DFT results

Formula, System, Theory, Remark, Result
α-niobium dioxide, copper interstitial defect (Cu_{i}), r2SCAN, this charge state isn't settled, "net atomic charge of Cu from Bader analysis, defect charge state +3 0.81 e; net atomic charge of Cu from Bader analysis, defect charge state +1 0.81 e; net atomic charge of Cu from Bader analysis, defect charge state -1 0.77 e"
CuCl(110), "top Cu atom (originally bonded to 3 Cl) carrying 1 N2H4, 1.60 nm² cell", r2SCAN+rVV10, "the whole slab distorted, so it may not be the real surface", "QTAIM charge of the Cu atom 0.62 e; Q_Bader(ligands, total) 0.14 e; Δz(Cu), outward positive 0.44 Å; shortest bond length between the Cu atom and the surface 2.21 Å; number of remaining Cu–surface bonds 3"